With HSE06, we obtain for Ba2N2H (space group C2/c) ((001) biaxial strain, ε = +2%) a volume of 21.4 Å³ per atom. With rVV10, we obtain for MnMo3S8 (space group R-3m) a volume of 18.7 Å³ per atom. Calculations on HfTaV (space group Imma) with PET-MAD-S 1.6 (machine-learned potential) yield a volume of 18.1 Å³ per atom. With MEAM (force field), we obtain for PtNi (space group R-3m) (+1% biaxial strain in the (11-20) plane) a volume of 13.3 Å³ per atom. With HSE12s, we obtain for Ga4NPAs2 (space group P-42m) a volume of 18.8 Å³ per atom. With PBEsol, we obtain for CoCu2 (space group P-62m) a volume of 11.2 Å³ per atom. Calculations on Li2LaAlO4 (space group I-42m) with r2SCAN yield a volume of 11.2 Å³ per atom. Calculations on Ir6SiGe (space group I-42m) (+2.25% uniaxial strain along [001]) with PET-MAD-S 1.6 (machine-learned potential) yield a volume of 14.1 Å³ per atom. With GFN1-xTB (tight binding), we obtain for ordered AlP0.5As0.5 (space group I-42d) a volume of 21.4 Å³ per atom. With PBEsol, we obtain for CrHfAs2 (space group P-3m1) ((0001) biaxial strain, ε = -1%) a volume of 17.4 Å³ per atom. With PET-OMAD-S (machine-learned potential), we obtain for Mg2LuZn4 (space group I4/mmm) a volume of 17.4 Å³ per atom. Calculations on NaRbKAs (space group F-43m) with WC yield a volume of 33.2 Å³ per atom.